Computed values

According to DFT (r2SCAN), Pt2Sn3 on top of 4H-SiC(0001) has a specific interfacial energy of 1.18 J/m2.

According to DFT (r2SCAN), AgZn on top of α-Ga2O3(0001) has a specific interfacial energy of 1.11 J/m2.

According to DFT (r2SCAN), WP2 on top of GaN(000-1) has a specific interfacial energy of 1.99 J/m2.

At the DFT (r2SCAN) level, C49-TiSi2 on top of diamond(111) shows a specific interfacial energy of 2.97 J/m2.

According to DFT (r2SCAN), Hf2Si on top of Si(110), with interfacial Ti has a specific interfacial energy of 0.69 J/m2.

According to DFT (r2SCAN), Hf5Ga3 on top of GaN(000-1) has a specific interfacial energy of -0.72 J/m2.

At the DFT (r2SCAN) level, Pb on top of AlN(000-1) shows a specific interfacial energy of 2.00 J/m2.

At the DFT (r2SCAN) level, NiP on top of ZnS(110) shows a specific interfacial energy of 1.48 J/m2.

According to DFT (r2SCAN), RhO2 on AlSb(110) has a specific interfacial energy of -6.77 J/m2.

At the DFT (r2SCAN) level, Cd on top of Ga2AsP(001) shows a specific interfacial energy of 0.67 J/m2.

At the DFT (r2SCAN) level, YH2 on GaN(000-1) shows a specific interfacial energy of 0.37 J/m2.

According to DFT (r2SCAN), ScSi on Si(001), with segregated Se has a specific interfacial energy of 0.77 J/m2.

At the DFT (r2SCAN) level, LaSi2 on top of InGaAs2(001) shows a specific interfacial energy of -0.47 J/m2.

According to DFT (r2SCAN), Na on top of AlGaN2(0001) has a specific interfacial energy of 1.10 J/m2.

At the DFT (r2SCAN) level, Os on top of Ge(001) shows a specific interfacial energy of 1.72 J/m2.

According to DFT (r2SCAN), ScCu2Ga on top of BAs(110) has a specific interfacial energy of 0.29 J/m2.

According to DFT (r2SCAN), GdB6 on AlGaSb2(110) has a specific interfacial energy of 0.84 J/m2.

According to DFT (r2SCAN), RhTe on top of O-terminated diamond(110) has a specific interfacial energy of 2.06 J/m2.

According to DFT (r2SCAN), V2Ga5 on top of Ge(111) has a specific interfacial energy of 1.05 J/m2.

According to DFT (r2SCAN), NiAl on top of InAlAs2(110) has a specific interfacial energy of 1.28 J/m2.

According to DFT (r2SCAN), Nb5Si3 on GaN(0001) has a specific interfacial energy of 1.89 J/m2.

At the DFT (r2SCAN) level, ScPd on top of O-terminated diamond(001) shows a specific interfacial energy of -6.23 J/m2.

According to DFT (r2SCAN), RhGa on top of BAs(110) has a specific interfacial energy of 1.38 J/m2.

At the DFT (r2SCAN) level, YB12 on 6H-SiC(000-1) shows a specific interfacial energy of 1.53 J/m2.

According to DFT (r2SCAN), Sc5Si3 on top of Si(111), with interfacial Ge has a specific interfacial energy of 0.57 J/m2.

At the DFT (r2SCAN) level, CuAl on top of InP(001) shows a specific interfacial energy of 0.84 J/m2.

At the DFT (r2SCAN) level, SrSi on top of SiGe(110) shows a specific interfacial energy of 0.50 J/m2.

According to DFT (r2SCAN), ErAu2 on top of 4H-SiC(0001) has a specific interfacial energy of 1.87 J/m2.

According to DFT (r2SCAN), Ti2N on top of InGaP2(001) has a specific interfacial energy of 0.46 J/m2.

At the DFT (r2SCAN) level, RhSb on SiGe(110) shows a specific interfacial energy of 0.19 J/m2.

At the DFT (r2SCAN) level, LaPd5 on top of ZnO(10-10) shows a specific interfacial energy of -0.37 J/m2.

According to DFT (r2SCAN), RhSi on top of CdSe(0001) has a specific interfacial energy of 1.30 J/m2.